DFT results

1. K2NaLiZn2S4 in C222: r2SCAN density 2.795 g/cm³, mean distance to the nearest neighbour 2.598 Å, lattice constant a 5.729 Å, lattice constant b 13.29 Å, lattice constant c 5.731 Å, mean distance from the S site to its 4 nearest neighbours 2.446 Å